compound & symmetry & case & method & remark & vacuum work function [eV] \\
\hline
V4Mo intermetallic & - & (0001)-oriented slab, thickness ≈ 9 Å, indexed as {111} in the underlying cubic cell, Ti substituted for the outermost V & r²SCAN & doubtful & 3.23 \\
CoGa2Al6 & Immm & (001) surface, 6.2 Å film & r2SCAN+rVV10 & - & 4.51 \\